When BeSnSb₂ (beryllium tin antimonide) [I4̄2d] is calculated with r2SCAN+rVV10, the D_calc is 5.54 g/cm^3, the decomposition energy ΔEd (compound minus competing phases) is -18 meV per atom and the cohesive energy is 3.26 eV per atom.
When Zr₂TiO₆ (zirconium titanium oxide) [P4₂/mnm] is calculated with r²SCAN, the D_calc is 5.02 g/cm^3, the decomposition energy ΔEd (compound minus competing phases) is 66 meV per atom and the cohesive energy is 7.22 eV per atom.
We ran r²SCAN on CuScS2 [P3m1] and found that its D_calc is 3.96 g/cm^3, its decomposition energy ΔEd (compound minus competing phases) is -30 meV per atom and its cohesive energy is 4.94 eV per atom.
We ran r2SCAN+rVV10 on Sc₁₀Ga₃Sb₃ (scandium gallium antimonide) [P6̄2m] and found that its D_calc is 4.90 g/cm^3, its decomposition energy ΔEd (compound minus competing phases) is -4 meV per atom, its cohesive energy is 4.55 eV per atom and its N(EF) is 0.57 per eV per atom.
We ran r²SCAN on Ca₅SiO₄(PO₄)₂ [P2₁2₁2₁] and found that its D_calc is 3.07 g/cm^3, its decomposition energy ΔEd (compound minus competing phases) is -14 meV per atom and its cohesive energy is 6.02 eV per atom. Measurements on Ca5SiO4(PO4)2 (Pnma) find a density of 3.01 g/cm³.
We ran r²SCAN on BaCaO2 [R-3m] and found that its D_calc is 5.03 g/cm^3, its decomposition energy ΔEd (compound minus competing phases) is 100 meV per atom and its cohesive energy is 5.34 eV per atom.
We ran r²SCAN on In8Sb(AsF6)7F6 [R-3] and found that its D_calc is 4.21 g/cm^3, its decomposition energy ΔEd (compound minus competing phases) is 280 meV per atom and its cohesive energy is 3.55 eV per atom.
When BiInSe₃ (bismuth indium selenide) [R3m] is calculated with r2SCAN+rVV10, the D_calc is 6.84 g/cm^3, the decomposition energy ΔEd (compound minus competing phases) is 4 meV per atom and the cohesive energy is 3.19 eV per atom.
We ran r²SCAN on ordered Sc₃.₅In₁.₅N [Cmmm] and found that its D_calc is 5.11 g/cm^3, its decomposition energy ΔEd (compound minus competing phases) is 34 meV per atom, its cohesive energy is 4.86 eV per atom and its N(EF) is 0.47 per eV per atom.
When PbAu3O6 [C2/m] is calculated with r²SCAN, the D_calc is 10.07 g/cm^3, the decomposition energy ΔEd (compound minus competing phases) is 50 meV per atom and the cohesive energy is 3.41 eV per atom.
We ran r²SCAN on paolovite (Pd₂Sn) and found that its D_calc is 10.92 g/cm^3, its decomposition energy ΔEd (compound minus competing phases) is -12 meV per atom, its cohesive energy is 4.35 eV per atom and its N(EF) is 0.36 per eV per atom. Measurements on Pd2Sn (Pnma) find a density of 11.08 g/cm³ (paolovite, calculated from cell, X-ray).
When copper zinc tin sulfide [I4̄] is calculated with r2SCAN+rVV10, the D_calc is 4.66 g/cm^3, the decomposition energy ΔEd (compound minus competing phases) is 4 meV per atom and the cohesive energy is 3.79 eV per atom. As measured, Cu2ZnSnS4 (I-4) has a density of 4.61 g/cm³ (tetragonal).
When Li₈Te₂O₉ [P1̄] is calculated with r²SCAN, the D_calc is 3.76 g/cm^3, the decomposition energy ΔEd (compound minus competing phases) is 55 meV per atom and the cohesive energy is 4.10 eV per atom.
When FeGa₇Al₂₄N₃₂ (iron gallium aluminum nitride) [Cm] is calculated with r²SCAN, the D_calc is 3.99 g/cm^3, the decomposition energy ΔEd (compound minus competing phases) is 14 meV per atom and the cohesive energy is 5.48 eV per atom.
When TaBeB (tantalum beryllium boride) [P6̄m2] is calculated with r²SCAN, the D_calc is 11.24 g/cm^3, the decomposition energy ΔEd (compound minus competing phases) is -82 meV per atom and the N(EF) is 0.06 per eV per atom.
When Zr₂TaTe₆ (zirconium tantalum telluride) [C2/m] is calculated with optB86b-vdW, the D_calc is 7.28 g/cm^3, the decomposition energy ΔEd (compound minus competing phases) is 26 meV per atom and the N(EF) is 0.45 per eV per atom.
When Rb3AgNb4(PO4)8 [P1] is calculated with HSE06, the D_calc is 3.12 g/cm^3 and the decomposition energy ΔEd (compound minus competing phases) is 7 meV per atom.
We ran r²SCAN on the Ca-Pd-Ag compound CaPd₂Ag [I4/mmm] and found that its D_calc is 8.36 g/cm^3, its decomposition energy ΔEd (compound minus competing phases) is 70 meV per atom, its cohesive energy is 3.76 eV per atom and its N(EF) is 0.32 per eV per atom.
When the La-Ir-In compound LaIrIn₂ [Cmcm] is calculated with r²SCAN, the D_calc is 9.96 g/cm^3, the decomposition energy ΔEd (compound minus competing phases) is -10 meV per atom, the cohesive energy is 4.66 eV per atom and the N(EF) is 0.46 per eV per atom.
We ran r2SCAN+rVV10 on the Ac-Ag-Bi compound AcAgBi₂ [P4/nmm] and found that its D_calc is 10.42 g/cm^3, its decomposition energy ΔEd (compound minus competing phases) is -35 meV per atom, its cohesive energy is 3.70 eV per atom and its N(EF) is 0.29 per eV per atom.
We ran r2SCAN+rVV10 on the Ca-Y-Ir compound CaYIr₄ [F4̄3m] and found that its D_calc is 14.10 g/cm^3, its decomposition energy ΔEd (compound minus competing phases) is -2 meV per atom, its cohesive energy is 6.84 eV per atom and its N(EF) is 0.89 per eV per atom.
When NiRh2InB [P4/mmm] is calculated with r²SCAN, the D_calc is 9.87 g/cm^3, the decomposition energy ΔEd (compound minus competing phases) is 5 meV per atom, the cohesive energy is 5.23 eV per atom and the N(EF) is 0.11 per eV per atom.
When Fe₄AlGe (iron aluminum germanide) [P3m1] is calculated with r²SCAN, the D_calc is 7.28 g/cm^3, the decomposition energy ΔEd (compound minus competing phases) is 100 meV per atom, the cohesive energy is 4.40 eV per atom and the N(EF) is 0.84 per eV per atom.
We ran r²SCAN on Y2NiGa [P21/m] and found that its D_calc is 5.82 g/cm^3, its decomposition energy ΔEd (compound minus competing phases) is 43 meV per atom, its cohesive energy is 4.46 eV per atom and its N(EF) is 0.68 per eV per atom.
When Y₃Si₅ON₉ [Pbcm] is calculated with r²SCAN, the D_calc is 4.26 g/cm^3, the decomposition energy ΔEd (compound minus competing phases) is -26 meV per atom and the cohesive energy is 6.30 eV per atom.
When CoSn₃Ge₈Te₁₂ [P1] is calculated with r²SCAN, the D_calc is 6.01 g/cm^3, the decomposition energy ΔEd (compound minus competing phases) is 91 meV per atom, the cohesive energy is 3.07 eV per atom and the N(EF) is 0.19 per eV per atom.
We ran r2SCAN+rVV10 on Cs2SiS3 [C2/m] and found that its D_calc is 3.32 g/cm^3, its decomposition energy ΔEd (compound minus competing phases) is -45 meV per atom and its cohesive energy is 3.96 eV per atom.
We ran r²SCAN on UPtSi (uranium platinum silicide) [C2/m] and found that its D_calc is 13.30 g/cm^3, its decomposition energy ΔEd (compound minus competing phases) is 78 meV per atom, its cohesive energy is 6.13 eV per atom and its N(EF) is 0.83 per eV per atom.
We ran r²SCAN on Li₄Mn₃Fe₃Nb₂O₁₆ [P1] and found that its D_calc is 4.57 g/cm^3, its decomposition energy ΔEd (compound minus competing phases) is 38 meV per atom and its cohesive energy is 5.39 eV per atom.
We ran r2SCAN+U on CuTi₂O₅ (copper titanium oxide) [C2/c] and found that its D_calc is 4.68 g/cm^3 and its decomposition energy ΔEd (compound minus competing phases) is 57 meV per atom.
We ran r²SCAN on Lu₇Y₈WO₂₀(O₂)₆ [P1] and found that its D_calc is 7.31 g/cm^3, its decomposition energy ΔEd (compound minus competing phases) is 111 meV per atom and its cohesive energy is 6.52 eV per atom.
When BeSiSb₂ [P4̄m2] is calculated with r2SCAN+rVV10, the D_calc is 4.79 g/cm^3, the cohesive energy is 3.53 eV per atom and the N(EF) is 0.008 per eV per atom.